DFT results

Zn and Zr co-doped wurtzite AlN (16.7% and 16.7% of cation sites, respectively), (0001) film, +2% biaxial strain, one Al32Zn8Zr8N48 SQS
functional: r²SCAN+rVV10
average first-shell bond length of N: 1.954 Å

Ca and Si co-doped wurtzite AlN (16.7% and 16.7% of cation sites, respectively), (0001) film, -3% biaxial strain, one Al32Ca8Si8N48 SQS
functional: r²SCAN+rVV10
average first-shell bond length of N: 1.846 Å